Computed values

Compound & Symmetry & Case & Theory & Result & measured \\
\hline
zinc-blende cadmium telluride (110) & - & 4.7 Å slab & GGA-PBE & calculated band gap Eg 1.94 eV & bulk CdTe (cubic, F-43m): band gap = 1.45 eV \\
Na2ClBr & No. 166 & neutral sodium vacancy, 28-atom supercell, elemental reference states & LDA & energy of formation 4.52 eV & - \\